* TaNb5C4 (C2/m): r²SCAN interband ε2 (3 eV) 17, interband ε2 (5 eV) 12
* In2 La1 Sr1 (P4/mmm): r²SCAN interband ε2 (0.5 eV) 38, interband ε2 (0.75 eV) 16, interband ε2 (1 eV) 19, interband ε2 (1.25 eV) 25, interband ε2 (1.5 eV) 25, interband ε2 (2 eV) 23